Computed values

At the r2SCAN+U+rVV10 shifted to the HSE06 gap level, TiIBr2 (Amm2) shows a theoretical absorption onset energy minus bandgap of 0.03 eV, a lowest photon energy with direct absorption coefficient α<sub>dir</sub> ≥ 10 μm⁻¹ of 2.92 eV, a linear absorption coefficient (direct transitions, 589 nm) of 0.00 per μm and a photovoltaic efficiency limit of a 0.5 μm film from direct optical transitions of 13.1 %. According to r2SCAN+U shifted to the HSE06 gap, Fe<sub>10</sub>O<sub>11</sub> (P-1, #2) has a theoretical absorption onset energy minus bandgap of 0.02 eV, a lowest photon energy with direct absorption coefficient α<sub>dir</sub> ≥ 10 μm⁻¹ of 2.11 eV, a linear absorption coefficient (direct transitions, 589 nm) of 8.9 per μm and a photovoltaic efficiency limit of a 0.5 μm film from direct optical transitions of 25.6 %. According to r2SCAN+U+rVV10 shifted to the HSE06 gap, Co3MnO8 (R-3m) has a theoretical absorption onset energy minus bandgap of 0.15 eV, a lowest photon energy with direct absorption coefficient α<sub>dir</sub> ≥ 10 μm⁻¹ of 2.96 eV, a linear absorption coefficient (direct transitions, 589 nm) of 0.00 per μm and a photovoltaic efficiency limit of a 0.5 μm film from direct optical transitions of 11.5 %. According to r2SCAN shifted to the HSE06 gap, Cs1 F6 Pd1 Zn1 (#74) has a theoretical absorption onset energy minus bandgap of 0.10 eV, a lowest photon energy with direct absorption coefficient α<sub>dir</sub> ≥ 10 μm⁻¹ of 3.16 eV, a linear absorption coefficient (direct transitions, 589 nm) of 0.00 per μm and a photovoltaic efficiency limit of a 0.5 μm film from direct optical transitions of 6.6 %. At the r2SCAN+U+rVV10 shifted to the HSE06 gap level, KWCl6 (C2/c) shows a theoretical absorption onset energy minus bandgap of 0.12 eV, a lowest photon energy with direct absorption coefficient α<sub>dir</sub> ≥ 10 μm⁻¹ of 2.39 eV, a linear absorption coefficient (direct transitions, 589 nm) of 0.57 per μm and a photovoltaic efficiency limit of a 0.5 μm film from direct optical transitions of 18.4 %. According to r2SCAN shifted to the HSE06 gap, T′-phase Nd<sub>2</sub>CuO<sub>4</sub> (remark: 4f levels left out) has a theoretical absorption onset energy minus bandgap of 0.78 eV, a lowest photon energy with direct absorption coefficient α<sub>dir</sub> ≥ 10 μm⁻¹ of 3.16 eV, a linear absorption coefficient (direct transitions, 589 nm) of 0.00 per μm and a photovoltaic efficiency limit of a 0.5 μm film from direct optical transitions of 2.5 %. According to r2SCAN shifted to the HSE06 gap, BeSnAsP (I212121) has a theoretical absorption onset energy minus bandgap of 0.78 eV, a lowest photon energy with direct absorption coefficient α<sub>dir</sub> ≥ 10 μm⁻¹ of 2.60 eV, a linear absorption coefficient (direct transitions, 589 nm) of 0.72 per μm and a photovoltaic efficiency limit of a 0.5 μm film from direct optical transitions of 12.7 %. At the r2SCAN+rVV10 shifted to the HSE06 gap level, K3Pm2SmTe6 (C2/m) (remark: 4f levels left out) shows a theoretical absorption onset energy minus bandgap of 0.83 eV, a lowest photon energy with direct absorption coefficient α<sub>dir</sub> ≥ 10 μm⁻¹ of 2.81 eV, a linear absorption coefficient (direct transitions, 589 nm) of 0.00 per μm and a photovoltaic efficiency limit of a 0.5 μm film from direct optical transitions of 5.8 %.